Computed values

antipolar Pbca-HfO₂ with 6.25% of the host cations replaced by gadolinium and 1.56% of the oxygen sites left vacant to compensate, +3% biaxial strain relative to the polar phase's (111) plane, lowest-energy orientation for this phase, one Hf₃₀Gd₂O₆₃ SQS cell / r²SCAN+rVV10 (remark: not checked against measurements) / energy relative to the polar Pca21 film -6.6 meV per formula unit